{"compound": "gas-phase protolysis Ni(CH2CHCH2)Cp + CH3CH2OH → Ni(CH3CH2O)Cp + CH3CHCH2", "method": "PBE0-D3(BJ)//ωB97X-D3(BJ)", "remark": "the same calculation in ωB97M-V missed its lab check on transition metals' reaction enthalpies", "ΔH_rxn at 298 K [kJ/mol]": 10.7}
{"compound": "the gas-phase ligand exchange Rh(Me-amd)(CO)2 + SiH2Cl2 → RhCl(CO)2 + SiH2ClN(C(CH3)(NCH3))(CH3)", "system": "Me-amd: N,N'-dimethylacetamidinate", "method": "PBE0-D3(BJ)//ωB97X-D3(BJ)", "remark": "not checked against measurements", "ΔH_rxn at 298 K [kJ/mol]": 55.6}
{"compound": "the gas-phase ligand exchange Pt(CH3)2(CO)2 + SiH3N(CH3)2 → Pt(N(CH3)2)(CH3)(CO)2 + SiH3CH3", "method": "r2SCAN-D4//ωB97X-D3(BJ)", "remark": "not checked against measurements", "ΔH_rxn at 298 K [kJ/mol]": 41.2}
{"compound": "Sn(N(CH3)2)4 + N2H4 → Sn(N(CH3)2)3(NH2NH) + HN(CH3)2 (gas phase)", "method": "PW6B95-D3(BJ)//ωB97X-D3(BJ)", "ΔH_rxn at 298 K [kJ/mol]": 4.8}